Computed values

Formula; Symmetry; Theory; Remark; Net magnetic moment [μB per atom]
Co2NiAg; #11; HSE06 hybrid DFT; doubtful: the cell isn't fully relaxed; 1.3